CCHCH2CCCH2CHC on Rh(211) by rev-vdW-DF2 (remark: this method missed its lab check) => formation energy referenced to gas-phase CH4 and H2 7.17 eV